Computed values

formula, case, theory, remark, result
gaseous Ir(chd), "name: (1,3-cyclohexadiene)iridium", binary-encounter-Bethe (BEB) theory on G0W0 levels//ωB97X-D3(BJ), not checked against measurements, total ionization cross section at an incident electron energy of 8 eV 0.567 Å²; total ionization cross section at an incident electron energy of 10 eV 2.00 Å²; total ionization cross section at an incident electron energy of 12 eV 3.76 Å²; total ionization cross section at an incident electron energy of 15 eV 6.87 Å²; total ionization cross section at an incident electron energy of 20 eV 12.0 Å²; total ionization cross section at an incident electron energy of 30 eV 18.8 Å²
gaseous TaF, name: tantalum monofluoride, binary-encounter-Bethe (BEB) theory on G0W0 levels//ωB97X-D3(BJ), not checked against measurements, total ionization cross section at an incident electron energy of 8 eV 0.239 Å²; total ionization cross section at an incident electron energy of 10 eV 1.36 Å²; total ionization cross section at an incident electron energy of 12 eV 2.41 Å²; total ionization cross section at an incident electron energy of 15 eV 3.61 Å²; total ionization cross section at an incident electron energy of 20 eV 5.12 Å²; total ionization cross section at an incident electron energy of 30 eV 6.75 Å²
gaseous Mg(tBu)2, name: bis(tert-butyl)magnesium, binary-encounter-Bethe (BEB) theory on Hartree-Fock orbitals with an ωB97M-V threshold, not checked against measurements, total ionization cross section at an incident electron energy of 8 eV 0.200 Å²; total ionization cross section at an incident electron energy of 10 eV 0.910 Å²; total ionization cross section at an incident electron energy of 12 eV 1.79 Å²; total ionization cross section at an incident electron energy of 15 eV 4.15 Å²; total ionization cross section at an incident electron energy of 20 eV 9.79 Å²; total ionization cross section at an incident electron energy of 30 eV 17.8 Å²
gaseous Co(allyl)(CO)3, name: (allyl)tricarbonylcobalt, binary-encounter-Bethe (BEB) theory on G0W0 levels//ωB97X-D3(BJ), not checked against measurements, total ionization cross section at an incident electron energy of 8 eV 0.0270 Å²; total ionization cross section at an incident electron energy of 10 eV 0.442 Å²; total ionization cross section at an incident electron energy of 12 eV 1.12 Å²; total ionization cross section at an incident electron energy of 15 eV 2.38 Å²; total ionization cross section at an incident electron energy of 20 eV 6.02 Å²; total ionization cross section at an incident electron energy of 30 eV 12.3 Å²
gaseous TaHCl3, name: trichlorohydridotantalum, binary-encounter-Bethe (BEB) theory on G0W0 levels//ωB97X-D3(BJ), not checked against measurements, total ionization cross section at an incident electron energy of 8 eV 0.0359 Å²; total ionization cross section at an incident electron energy of 10 eV 0.256 Å²; total ionization cross section at an incident electron energy of 12 eV 0.464 Å²; total ionization cross section at an incident electron energy of 15 eV 2.39 Å²; total ionization cross section at an incident electron energy of 20 eV 6.36 Å²; total ionization cross section at an incident electron energy of 30 eV 11.3 Å²
gaseous CoCp(NMe3), name: (cyclopentadienyl)(trimethylamine)cobalt, binary-encounter-Bethe (BEB) theory on G0W0 levels//ωB97X-D3(BJ), not checked against measurements, total ionization cross section at an incident electron energy of 8 eV 0.779 Å²; total ionization cross section at an incident electron energy of 10 eV 2.06 Å²; total ionization cross section at an incident electron energy of 12 eV 3.32 Å²; total ionization cross section at an incident electron energy of 15 eV 6.21 Å²; total ionization cross section at an incident electron energy of 20 eV 12.0 Å²; total ionization cross section at an incident electron energy of 30 eV 20.7 Å²
gaseous GaH2(NH3), name: amminedihydridogallium, binary-encounter-Bethe (BEB) theory on G0W0 levels//ωB97X-D3(BJ), not checked against measurements, total ionization cross section at an incident electron energy of 8 eV 0.350 Å²; total ionization cross section at an incident electron energy of 10 eV 0.821 Å²; total ionization cross section at an incident electron energy of 12 eV 1.49 Å²; total ionization cross section at an incident electron energy of 15 eV 2.55 Å²; total ionization cross section at an incident electron energy of 20 eV 4.13 Å²; total ionization cross section at an incident electron energy of 30 eV 6.24 Å²
gaseous Hf(EtCp)(NMe2)3, name: tris(dimethylamido)(ethylcyclopentadienyl)hafnium, binary-encounter-Bethe (BEB) theory on G0W0 levels//ωB97X-D3(BJ), not checked against measurements, total ionization cross section at an incident electron energy of 8 eV 0.178 Å²; total ionization cross section at an incident electron energy of 10 eV 1.86 Å²; total ionization cross section at an incident electron energy of 12 eV 4.07 Å²; total ionization cross section at an incident electron energy of 15 eV 9.27 Å²; total ionization cross section at an incident electron energy of 20 eV 20.3 Å²; total ionization cross section at an incident electron energy of 30 eV 35.9 Å²
gaseous Ni(PMe3), name: (trimethylphosphine)nickel, binary-encounter-Bethe (BEB) theory on Hartree-Fock orbitals with an ωB97M-V threshold, not checked against measurements; its ionization threshold is unsure; a ground state's spin is unsure, total ionization cross section at an incident electron energy of 8 eV 1.36 Å²; total ionization cross section at an incident electron energy of 10 eV 2.27 Å²; total ionization cross section at an incident electron energy of 12 eV 3.00 Å²; total ionization cross section at an incident electron energy of 15 eV 4.29 Å²; total ionization cross section at an incident electron energy of 20 eV 7.24 Å²; total ionization cross section at an incident electron energy of 30 eV 11.9 Å²
gaseous La(NMe2)3, name: tris(dimethylamido)lanthanum, binary-encounter-Bethe (BEB) theory on Hartree-Fock orbitals with an ωB97M-V threshold, not checked against measurements, total ionization cross section at an incident electron energy of 8 eV 0.196 Å²; total ionization cross section at an incident electron energy of 10 eV 1.16 Å²; total ionization cross section at an incident electron energy of 12 eV 2.54 Å²; total ionization cross section at an incident electron energy of 15 eV 5.18 Å²; total ionization cross section at an incident electron energy of 20 eV 11.2 Å²; total ionization cross section at an incident electron energy of 30 eV 20.0 Å²
gaseous Se(tBu)2, name: bis(tert-butyl)selenium, binary-encounter-Bethe (BEB) theory on Hartree-Fock orbitals with an ωB97M-V threshold, not checked against measurements, total ionization cross section at an incident electron energy of 8 eV 0.0728 Å²; total ionization cross section at an incident electron energy of 10 eV 0.745 Å²; total ionization cross section at an incident electron energy of 12 eV 1.71 Å²; total ionization cross section at an incident electron energy of 15 eV 3.87 Å²; total ionization cross section at an incident electron energy of 20 eV 9.45 Å²; total ionization cross section at an incident electron energy of 30 eV 17.7 Å²
gaseous Zn(NEtMe)2, name: bis(ethylmethylamido)zinc, binary-encounter-Bethe (BEB) theory on G0W0 levels//ωB97X-D3(BJ), not checked against measurements, total ionization cross section at an incident electron energy of 8 eV 0.0740 Å²; total ionization cross section at an incident electron energy of 10 eV 0.827 Å²; total ionization cross section at an incident electron energy of 12 eV 1.66 Å²; total ionization cross section at an incident electron energy of 15 eV 4.05 Å²; total ionization cross section at an incident electron energy of 20 eV 9.41 Å²; total ionization cross section at an incident electron energy of 30 eV 17.3 Å²
gaseous HfCl2(NH3), name: amminedichlorohafnium, binary-encounter-Bethe (BEB) theory on G0W0 levels//ωB97X-D3(BJ), not checked against measurements; spin-contaminated, total ionization cross section at an incident electron energy of 8 eV 0.815 Å²; total ionization cross section at an incident electron energy of 10 eV 1.71 Å²; total ionization cross section at an incident electron energy of 12 eV 2.60 Å²; total ionization cross section at an incident electron energy of 15 eV 5.20 Å²; total ionization cross section at an incident electron energy of 20 eV 8.83 Å²; total ionization cross section at an incident electron energy of 30 eV 13.3 Å²
gaseous Ta(OH)2, name: dihydroxotantalum, binary-encounter-Bethe (BEB) theory on Hartree-Fock orbitals with an ωB97M-V threshold, not checked against measurements; a ground state's spin is unsure, total ionization cross section at an incident electron energy of 8 eV 0.184 Å²
gaseous Mo(NtBu)2(NH2), name: amidobis(tert-butylimido)molybdenum, binary-encounter-Bethe (BEB) theory on G0W0 levels//ωB97X-D3(BJ), not checked against measurements, total ionization cross section at an incident electron energy of 8 eV 0.0826 Å²; total ionization cross section at an incident electron energy of 10 eV 0.815 Å²; total ionization cross section at an incident electron energy of 12 eV 2.32 Å²; total ionization cross section at an incident electron energy of 15 eV 6.33 Å²; total ionization cross section at an incident electron energy of 20 eV 14.7 Å²; total ionization cross section at an incident electron energy of 30 eV 26.3 Å²
gaseous Co(NO), name: nitrosylcobalt, binary-encounter-Bethe (BEB) theory on Hartree-Fock orbitals with an ωB97M-V threshold, "not checked against measurements; its ionization threshold is unsure; Hartree-Fock's electronic state differs from DFT's, so it's rougher; a ground state's spin is unsure; spin-contaminated; lacks the spin-orbit correction", total ionization cross section at an incident electron energy of 8 eV 0.0379 Å²; total ionization cross section at an incident electron energy of 10 eV 0.449 Å²; total ionization cross section at an incident electron energy of 12 eV 0.969 Å²; total ionization cross section at an incident electron energy of 15 eV 1.75 Å²; total ionization cross section at an incident electron energy of 20 eV 2.91 Å²; total ionization cross section at an incident electron energy of 30 eV 4.70 Å²
gaseous Rh(EtCp)(cod), "name: (1,5-cyclooctadiene)(ethylcyclopentadienyl)rhodium", binary-encounter-Bethe (BEB) theory on G0W0 levels//ωB97X-D3(BJ), not checked against measurements, total ionization cross section at an incident electron energy of 8 eV 0.340 Å²; total ionization cross section at an incident electron energy of 10 eV 2.00 Å²; total ionization cross section at an incident electron energy of 12 eV 4.49 Å²; total ionization cross section at an incident electron energy of 15 eV 10.2 Å²; total ionization cross section at an incident electron energy of 20 eV 20.6 Å²; total ionization cross section at an incident electron energy of 30 eV 35.2 Å²
gaseous Ru(CO)2(tBu-dad), "name: dicarbonyl(1,4-di-tert-butyl-1,4-diazabutadiene)ruthenium", binary-encounter-Bethe (BEB) theory on G0W0 levels//ωB97X-D3(BJ), not checked against measurements; a ground state's spin is unsure, total ionization cross section at an incident electron energy of 8 eV 0.348 Å²; total ionization cross section at an incident electron energy of 10 eV 1.31 Å²; total ionization cross section at an incident electron energy of 12 eV 2.95 Å²; total ionization cross section at an incident electron energy of 15 eV 7.23 Å²; total ionization cross section at an incident electron energy of 20 eV 16.9 Å²; total ionization cross section at an incident electron energy of 30 eV 31.1 Å²
gaseous Nb(SH)3, name: tris(sulfanyl)niobium, binary-encounter-Bethe (BEB) theory on G0W0 levels//ωB97X-D3(BJ), not checked against measurements, total ionization cross section at an incident electron energy of 8 eV 0.000768 Å²; total ionization cross section at an incident electron energy of 10 eV 0.437 Å²; total ionization cross section at an incident electron energy of 12 eV 2.05 Å²; total ionization cross section at an incident electron energy of 15 eV 5.21 Å²; total ionization cross section at an incident electron energy of 20 eV 9.84 Å²; total ionization cross section at an incident electron energy of 30 eV 15.3 Å²
gaseous In(NH2)(NHtBu)2, name: amidobis(tert-butylamido)indium, binary-encounter-Bethe (BEB) theory on Hartree-Fock orbitals with an ωB97M-V threshold, not checked against measurements, total ionization cross section at an incident electron energy of 8 eV 0.0186 Å²; total ionization cross section at an incident electron energy of 10 eV 0.443 Å²; total ionization cross section at an incident electron energy of 12 eV 1.24 Å²; total ionization cross section at an incident electron energy of 15 eV 3.72 Å²; total ionization cross section at an incident electron energy of 20 eV 10.4 Å²; total ionization cross section at an incident electron energy of 30 eV 20.5 Å²
gaseous ZrF(NH2), name: amidofluorozirconium, binary-encounter-Bethe (BEB) theory on G0W0 levels//ωB97X-D3(BJ), not checked against measurements; a ground state's spin is unsure, total ionization cross section at an incident electron energy of 8 eV 0.477 Å²; total ionization cross section at an incident electron energy of 10 eV 1.23 Å²; total ionization cross section at an incident electron energy of 12 eV 2.07 Å²; total ionization cross section at an incident electron energy of 15 eV 3.25 Å²; total ionization cross section at an incident electron energy of 20 eV 5.21 Å²; total ionization cross section at an incident electron energy of 30 eV 7.57 Å²
gaseous HfH2F, name: fluorodihydridohafnium, binary-encounter-Bethe (BEB) theory on G0W0 levels//ωB97X-D3(BJ), not checked against measurements; a structure keeps a stray imaginary mode, total ionization cross section at an incident electron energy of 8 eV 0.0240 Å²; total ionization cross section at an incident electron energy of 10 eV 0.296 Å²; total ionization cross section at an incident electron energy of 12 eV 0.770 Å²; total ionization cross section at an incident electron energy of 15 eV 1.86 Å²; total ionization cross section at an incident electron energy of 20 eV 3.55 Å²; total ionization cross section at an incident electron energy of 30 eV 5.51 Å²
gaseous Nb(NH2)3, name: triamidoniobium, binary-encounter-Bethe (BEB) theory on Hartree-Fock orbitals with an ωB97M-V threshold, not checked against measurements, total ionization cross section at an incident electron energy of 8 eV 0.215 Å²
gaseous GaMe(OAc), name: (acetato)(methyl)gallium, binary-encounter-Bethe (BEB) theory on G0W0 levels//ωB97X-D3(BJ), not checked against measurements, total ionization cross section at an incident electron energy of 8 eV 0.0351 Å²; total ionization cross section at an incident electron energy of 10 eV 0.295 Å²; total ionization cross section at an incident electron energy of 12 eV 0.704 Å²; total ionization cross section at an incident electron energy of 15 eV 1.84 Å²; total ionization cross section at an incident electron energy of 20 eV 4.74 Å²; total ionization cross section at an incident electron energy of 30 eV 9.10 Å²